First-principles data

r2SCAN molecular dynamics predicts that the recoil ejection of Hf from the surface of (-111) surface of monoclinic HfO2, originally clean, then F-substituted (O replaced by 2 F, 3.1 per nm²) (kick along the outward normal to the Hf atom, which has 4 Hf-O and 3 Hf-F bonds to the surface and lies 1.78 Å below the highest atom, 1.31 nm² cell at 0 K, one trajectory after a recoil of 23.71 eV, the departing fragment being the kicked atoms with any ligands that hung on them, less any that have broken away) has an out-of-plane kinetic energy of the departing fragment at 120.14 fs of 0.89 eV, an out-of-plane kinetic energy of the departing fragment at 169.47 fs of 1.09 eV, an out-of-plane kinetic energy of the departing fragment at 212.8 fs of 1.80 eV and an out-of-plane kinetic energy of the departing fragment at 254.72 fs of 0.71 eV.
r2SCAN molecular dynamics gives the recoil ejection of SiCl(OH) from the surface of Cl-substituted α-quartz SiO2(0001) (9.7 geminal silanols nm⁻² before, 0.7 nm⁻² OH → Cl) (SiCl(OH) given 21.83 eV along the outward surface normal as one unit, bound by 2 Si-O bonds, Si 1.60 Å beneath the top atom, 1.44 nm² cell, T = 0 K, one MD run, leaving fragment counted as the kicked atoms and any ligands that stayed on them, without those that detached) an out-of-plane kinetic energy of the departing fragment at 7.49 fs of 19.12 eV, an out-of-plane kinetic energy of the departing fragment at 15.15 fs of 14.74 eV, an out-of-plane kinetic energy of the departing fragment at 24.83 fs of 9.97 eV, an out-of-plane kinetic energy of the departing fragment at 35.63 fs of 6.01 eV, an out-of-plane kinetic energy of the departing fragment at 50.92 fs of 3.95 eV and an out-of-plane kinetic energy of the departing fragment at 68.92 fs of 2.38 eV.